Computed values

Task: estimate the r2SCAN+rVV10 result for S8 Ta3 W1 (Imm2, no. 44).
Answer: nearest-neighbour bond length d(W–S) 2.42 Å and nearest-neighbour bond length d(Ta–S) 2.45 Å

Q: What does r2SCAN+rVV10 give for chromium antimony triselenide (CrSbSe3) (P21/m, no. 11)?
A: The nearest-neighbour bond length d(Cr–Se) is 2.55 Å and the nearest-neighbour bond length d(Sb–Se) is 2.62 Å.

Q: What does r2SCAN meta-GGA give for Cd2 Cs2 F7 Rb1 (I4/mmm, no. 139)?
A: The nearest-neighbour bond length d(Cd–F) is 2.21 Å, the nearest-neighbour bond length d(Cs–F) is 2.99 Å and the nearest-neighbour bond length d(Rb–F) is 3.09 Å.

Q: What does r2SCAN meta-GGA give for Ba1 K2 O7 Sb2 (I4/mmm, no. 139)?
A: The nearest-neighbour bond length d(Sb–O) is 1.88 Å, the nearest-neighbour bond length d(K–O) is 2.65 Å and the nearest-neighbour bond length d(Ba–O) is 2.78 Å.

Q: What does r2SCAN+U give for CaLaMo2O6 (Pm)?
A: The nearest-neighbour bond length d(Mo–O) is 2.00 Å, the nearest-neighbour bond length d(Ca–O) is 2.33 Å and the nearest-neighbour bond length d(La–O) is 2.35 Å.

Task: estimate the r2SCAN meta-GGA result for Eu1 K2 O3 (C2/c, no. 15).
Answer: nearest-neighbour bond length d(Eu–O) 2.25 Å and nearest-neighbour bond length d(K–O) 2.60 Å

Q: What does r2SCAN meta-GGA give for RhPt2Ga8 (C2/m)?
A: The nearest-neighbour bond length d(Rh–Ga) is 2.49 Å and the nearest-neighbour bond length d(Pt–Ga) is 2.54 Å.

Task: estimate the r2SCAN meta-GGA result for Cr1 Cu1 Se4 Zr1 (Imma, no. 74).
Answer: nearest-neighbour bond length d(Cu–Se) 2.40 Å, nearest-neighbour bond length d(Cr–Se) 2.58 Å and nearest-neighbour bond length d(Zr–Se) 2.68 Å